Simulation summary

compound	case	functional	d<sub>NN</sub>(F–Be) at q = +1 [Å]	d<sub>NN</sub>(F–Be) at q = -1 [Å]
wurtzite BeO	F in an interstitial position	DD-RSH-CAM	1.66	1.56